Computed values

According to DD-PBE0 on HSE06 geometries, the S-vacancy pair (S(P)–v(Ga)) in GaP (gallium phosphide) (charge 0, spin 1, about C3v symmetry, nucleus: P with 4 Ga at 2.36 to 2.38 Å, 3.93 Å from the atom with the most spin, mean of 6 alike) has a Voronoi spin population of the atom of 0.041 electrons.
According to LAK on r2SCAN geometries, a Ga atom (bonded to 4 O; 3.28 Å from the defect) at an O vacancy with two H 3.5 and 4.1 Å away (charge 0; as two H on metals; the missing O was bonded to 1 In and 2 Ga; the metals nearest to the vacant site are Ga at 2.0 Å, In at 2.0 Å, Ga at 2.3 Å, In at 3.0 Å and In at 3.5 Å) in amorphous In-Ga oxide (In:Ga = 1:2) (remark: such values missed their lab check; a learned potential made the glass; the sign means little, as η is near 1) has a ⁷¹Ga C_Q of 13.3 MHz.
At the DLPNO-CCSD(T)/CBS//B3LYP-D4 plus ωB97M-V/SMD solvation level, Al–N bond oxidation in Al(OH)₂(H₂O)-NH₂ (AlN cluster model) by aqueous H₂O₂ (3 further explicit waters, etchant at 1 mol/L, multistep oxidation) (remark: this method missed its lab check; includes the metal's uptake of water; the metal may hold too few waters) shows a ΔG(separated reactants → reactant complex) at 25 °C of 11.5 kJ mol⁻¹, a ΔG_TS1 vs. isolated reactants (Al–O bond making plus 2 H transfers, T = 25 °C) of 59.5 kJ mol⁻¹, a free energy at 25 °C of the intermediate with the bond unbroken and a new non-aqua ligand on the metal centre, relative to the isolated reactants of 26.7 kJ mol⁻¹, a relative Gibbs energy of TS2 at 25 °C (forming N–O, breaking Al–N and O–O, transferring H, separated reactants = 0) of 152.7 kJ mol⁻¹ and a relative free energy of the product complex (PC) at 25 °C, with the sum of the isolated reactants set to zero of -84.1 kJ mol⁻¹.
At the PBEsol ΔSCF on r2SCAN+rVV10 geometries level, a C atom (bonded to 2 H, N and C; C-N 1.46 Å, C-C 1.53 Å; one of 3 alike) of intact adsorbed Hf(NEtMe)4 on low-cristobalite SiO₂(101) with surface fluorine at an areal density of 4.9 nm⁻² (coverage 0.61 per nm²) (remark: not checked against measurements) shows a C 1s binding energy shift relative to C bonded to 2 H, N and C in gas-phase Hf(NEtMe)4 of 0.49 eV.
According to r2SCAN+rVV10, a freestanding (101)-oriented nonpolar Pbcn HfO₂ thin film with a thickness of 8 cation layers (indexed on a 4.9 × 5.7 × 5.2 Å cell, with 2 H2O taken up on each face per 41 Å² cell) (remark: not checked against measurements; sensitive to the arrangement of H; the k-mesh can miss a band edge) has an E_vac − E_VBM averaged over both surfaces of 6.95 eV, an electron affinity averaged over both surfaces of 1.64 eV and a calculated band gap (counting any surface states) of 5.3 eV.
According to hybrid DFT (HSE06), an N vacancy with added 2 H near the interface of pseudomorphic Al0.25Ga0.75N on GaN(0001) (1.6 Å into the GaN from interface 1, the Ga face, (0001), of GaN against Al0.25Ga0.75N) (remark: one site in one model) has a net spin magnetic moment in charge state 0 of 1 μB and a largest Hirshfeld atomic magnetic moment, on Ga, in charge state 0 of 0.18 μB.
At the PBEsol on HSE06 geometries level, the F-Li pair (F(O)–Li(Ga)) in β-gallium oxide (charge +2, spin 3/2, on the Ga site with 4 O at a mean 1.84 Å and the O site with 4 Ga at a mean 2.01 Å, about Cs symmetry, nucleus: F with 1 Li at 1.79 Å and 1 Ga at 2.10 Å, part of the defect, 3.24 Å from the atom with the most spin) (remark: the ground state is unsure; in a test radical the isotropic part was over 25% off the all-electron value) shows an isotropic ¹⁹F hyperfine coupling constant of -4.61 MHz and an anisotropic hf coupling A_aniso of ¹⁹F (A∥ = A_iso + 2A_aniso) of 1.71 MHz.
According to harmonic transition-state theory on RPBE//rev-vdW-DF2, the reaction Al(CH3CH(CH2)CH3)3* → Al(CH3CH(CH2)CH3)2* + CH3CH(CH2)CH3* on Al/Ni-terminated NiAl(110) precovered with 2.4 Me-amd per nm² (1.64 nm² cell, Me-amd: N,N'-dimethylacetamidinate) (remark: it may split as it lands; the layer rearranges into a higher form than its reference, and a lower one may exist; may be too fast, as any rise to the separated fragments isn't counted; the reactant is unbound in this method, so this means little) has a log10 of the forward rate constant in s⁻¹ at 200 °C of -31.2, a log10 of the forward rate constant in s⁻¹ at 300 °C of -24.1 and a log10 of the forward rate constant in s⁻¹ at 400 °C of -19.1.
At the r2SCAN on HSE06 geometries level, the F-Y pair (F(O)–Y(Zr)) in HfZrO₄ (HZO) (space group Pc) (polar orthorhombic phase, Hf and Zr in alternate (001) planes, charge +1, spin 1/2, on the O site with 1 Hf and 2 Zr at a mean 2.11 Å, about C1 symmetry, nucleus: Y with 1 F at 2.20 Å and 6 O at 2.20 to 2.37 Å, part of the defect, 2.37 Å from the atom with the most spin) (remark: a lower, rearranged state exists; the isotropic part lacks core polarization) shows a ⁸⁹Y isotropic hyperfine coupling constant of 1.66 MHz and an axial component b of the ⁸⁹Y hyperfine tensor (where A∥ = a + 2b) of -0.55 MHz.
According to DFT (PBEsol), randomly distributed Mg_Ru substitutional defects in RuAl (ruthenium aluminide) (space group Pm-3m) (2.8 per 100 lattice sites, or 6% of the Ru sites) has a ρ_calc of 7.68 g cm⁻³ and a volume dilatation referred to a perfect lattice of as many sites (uncertain by no less than 0.5 percentage points) of 1.4 %.
At the HSE06 ΔSCF on r2SCAN geometries level, Ga on Ti's site next to Ga on Ti's site in rutile TiO2 (space group P42/mnm) (charge -2, atom: Ti with 6 O at 1.85 to 2.09 Å, 3.5 Å from the defect) (remark: such values missed their lab check, which had only other elements) shows a Ti 2p binding energy shift with respect to the pristine bulk of -0.17 eV.
According to DFT (PBEsol), polar orthorhombic (Pca21) HfO2 with La on 12.5% of the cation sites and compensating vacancies on 3.12% of the O sites ((001) film at +2% biaxial strain, one quasi-random Hf28La4O62 cell, single domain, axis 1 the long one and 3 along the polarization as counted from fluorite) (remark: not checked against measurements; the polar phase is strongly distorted) has an elastic constant C44 of 69 GPa, an elastic constant C55 of 41 GPa and an elastic constant C66 of 62 GPa.
At the RPBE//rev-vdW-DF2 level, the elementary step Al(CH₃)Cl* + * → Al(CH₃)* + Cl* on Ni(111) (remark: the saddle is mainly another motion than the bond's breaking) shows an E_a from the adsorbed reactant of 0.12 eV.
According to DFT (r2SCAN), an interstitial metal atom, Ti, in organosilicate low-k dielectric (SiCOH) with [CH3]/[Si] = 2/3 (charge +2, Fermi level at mid-gap, mean over cells' lowest sites) (remark: not checked against measurements; the glass is a bond-switching model) has an insertion energy relative to bulk Ti of 1.93 eV and an incorporation energy relative to an isolated Ti atom of -2.72 eV.
At the r2SCAN+rVV10 level, Hf(NEtMe)4 adsorbed on bare Al(111) (coverage 0.69 per nm², intact) (remark: this method missed its lab check) shows an adsorbate binding energy E_b (more negative = stronger binding) of -1.52 eV.
According to ωB97M-V/C-PCM//B3LYP-D4, the HF-assisted H₂O₂ oxidation of the Si-Si bond of the Si model cluster Si(SiH₃)₃-SiH₃ in aqueous solution (3 further explicit waters, etchant at 1 mol/L, its parts already together, an alternative to the lowest path found, one-step oxidation) (remark: this method missed its lab check) has a Gibbs free energy of activation ΔG‡ at 25 °C for the greatest climb from the reactants or any previously reached minimum of 133.7 kJ mol⁻¹.
At the RPBE//rev-vdW-DF2 level, the reaction SiH3N(CH3)2* → N(CH3)2* + SiH3* on Ni/Si-terminated NiSi(111) precovered with 2.6 PF3 per nm² (1.16 nm² cell) (remark: the layer rearranges into a higher form than its reference, and a lower one may exist; an adsorbed state may be short-lived; the saddle has no imaginary mode on a rigid slab; the reactant is unbound in this method, so this means little) shows an E_a from the adsorbed reactant of 0.09 eV.
At the TASK level, a near-interface N vacancy with incorporated F in the Si₃N₄/Si(001) stack (2.1 Å into the amorphous Si3N4 from interface 1) (remark: one site in one model; one charge is only metastable; includes a wider rearrangement of the stack; the same calculation in HSE06 missed its lab check) shows a (-1/-2) charge transition level above the Si VBM of 2.28 eV.
At the DFT (r2SCAN) level, P substituting for O in corundum (alumina) shows a QTAIM charge of the P atom with the defect in the +3 charge state of 0.75 e.
At the r2SCAN on r2SCAN+rVV10 geometries level, a W atom (in C6O5W; bonded to 6 C, and to Al of the surface) of reacted W(CO)6 (split into C6O5W (on Al and N) and O (on Al)) on bare AlN(10-10) (coverage 1.08 per nm²) (remark: other products may be lower) shows a Bader atomic charge q(W) in the electronic ground state of 1.54 e, a Bader charge of W with the core hole (hole charge included) of 1.24 e and a change in adsorbate Bader electron population from the ground state to the core-hole state (overestimates electron transfer) of 0.31.
According to DFT (r2SCAN), an In atom (bonded to 6 O; 3.90 Å from the defect) at an O vacancy (charge 0; the missing O was bonded to 1 In and 2 Ga; nearest metals Ga at 1.5 Å, Ga at 1.6 Å, In at 2.3 Å, Zn at 2.9 Å and Zn at 2.9 Å) in amorphous oxide with a metal composition of In:Ga:Zn = 1:2:1 (remark: such values missed their lab check, which had only other elements; a learned potential made the glass) has a ¹¹⁵In nuclear quadrupole coupling constant (C_Q) of 125 MHz and a η_Q of 0.71.
At the ωB97M-V//r2SCAN+rVV10 level, the reaction Zr(NH2)* + 3 F* → ZrF3(NH2)(g) at the added Zr atom (originally bonded to 6 F) on β-ZrF₄(100) + 1 ZrF₄ unit (1.54 nm² cell) (remark: not checked against measurements) shows an etch product desorption energy of 2.53 eV.
At the HSE06 + transition-state theory with a kT/h prefactor level, an O vacancy near the interface of amorphous Al2O3 on ZnO(11-20) (5.5 Å into the ZnO from interface 1, total charge +2, reaction: H in the O vacancy + H on a nearby anion → the vacancy + H2) (remark: one path at one site in one model; the reactants have a lower arrangement; not checked against measurements) shows a common logarithm of the forward rate coefficient in s⁻¹, with zero-point correction, at 125 °C of -1.1 and a common logarithm of the forward rate coefficient in s⁻¹, with zero-point correction, at 400 °C of 4.9.
According to harmonic transition-state theory on RPBE//rev-vdW-DF2, the reaction HfCp(NH)Cl2* → HfCp(NH)Cl* + Cl* on Hf/N-terminated HfN(100) has a log10 of the forward rate constant in s⁻¹ at 200 °C of 11.6, a log10 of the forward rate constant in s⁻¹ at 300 °C of 11.8, a log10 of the forward rate constant in s⁻¹ at 400 °C of 11.9 and a 300 °C reverse rate constant per site at unit coverages, log10(k/s⁻¹) of 6.8.